We ran r²SCAN on a nickel dopant on a ruthenium site (site 3 of 3) in Ru5Co2 (R-3m, #166) (5% Ni) and found that its N(E) within ~0.4 eV of EF is 1.034 states/eV per atom, its electron spin polarization in an energy window around EF is -17.00 %, its total magnetization of the cell is 16.41 μB and its max. atomic spin moment ms is 1.931 μB. We ran r²SCAN+rVV10 on a zinc dopant on a cobalt site in a sheet of CoAlCl6 (1 in 4) and found that its work function φ is 7.81 eV. We ran HSE on a zirconium dopant on a titanium site in inverse spinel Co2TiO4 (Imma, #74) (1 in 4) (remark: not the ground state) and found that its calculated largest gap near EF is 2.510 eV, its calculated energy gap between occupied and unoccupied states is 2.510 eV, its total magnetization of the cell is 24 μB and its max. atomic spin moment ms is 2.678 μB. We ran HSE on the Zn5SSe3Te(11-20) surface (R3m, #160) (4.0 Å film) and found that its electron affinity (EA) is 2.92 eV. When In3SeF7 (P3m1) is calculated with rVV10, the electron band mass is 0.52 mₑ. We ran r²SCAN on VWIr2 (P4/mmm, #123) and found that its lattice parameter a is 3.874 Å and its unit-cell parameter c is 3.806 Å. We ran DFT-LDA on In3AlGa2P6 (Cm) and found that its harmonic average of the effective mass of holes over crystal directions is 0.180 mₑ. When an arsenic dopant on a sulfur site (next to 6 Pb) in Pb6SnS7 (R-3, #148) (1 in 28) is calculated with HSE (remark: doubtful: the k-mesh, or the interpolation on it, may be too coarse), the calculated largest gap near EF is 0.522 eV. When a slab cut parallel to the (010) plane of Fe2PVO7 (about 8 Å thick ({11-20} on the underlying hexagonal axes), with S for the outermost O) is calculated with HSE, the magnetization M is 0.73 Bohr magnetons per atom. We ran r²SCAN+rVV10 on Y substituting for Zr (site 1 of 3) in Zr3SSe5 (P3m1) (1 in 12) and found that its calculated largest gap near EF is 0.473 eV and its calculated energy gap between occupied and unoccupied states is 0.000 eV. When Sc3Zn2Ga (P-3m1, #164) is calculated with GGA-PBEsol (remark: without LO-TO splitting), the ω_max(Γ) is 239 cm^-1. We ran HSE on CsNiI3 (P6_3/mmc, #194) (remark: not the ground state) and found that its max. atomic spin moment ms is 1.559 μB. When the ZrTiGe(001) surface (I4/mmm, #139) (22.3 Å film) is calculated with BEEF-vdW, the N(E) within ~0.2 eV of EF is 1.085 states/eV per atom. We ran HSE on In3Ga2P5 (Imm2, #44) and found that its enthalpy of formation is -0.39 eV per atom. When Y5Ta2O12 (C2/m, #12) is calculated with r²SCAN, the density ρ is 6.496 g/cm3, the mean NN distance is 2.129 Å, the lattice parameter a is 12.38 Å, the unit-cell parameter b is 5.861 Å, the unit-cell parameter c is 7.374 Å and the ∠(a, c) of the conventional cell is 107.4 °. When a neutral tellurium-site vacancy (next to 1 Bi, 3 In and 2 Sb) in In2BiSbTe4 (P2/m, #10) (32-atom cell) is calculated with HSE, the calculated energy gap between occupied and unoccupied states is 0.000 eV.